Simulation summary

GaEt3 adsorbed on bare rutile SnO2(110), coverage 0.78 per nm², reacted: split into GaC4H10 (on O) and C2H5 (on O), 1 Ga-C bond opened by RPBE-D3//r2SCAN+rVV10 (remark: not checked against measurements; electrons probably enter the slab's conduction band, so it's sensitive to the cell and method; depends on the slab's thickness; other products may be lower) => reactive adsorption energy from the gas (negative if exothermic) -3.32 eV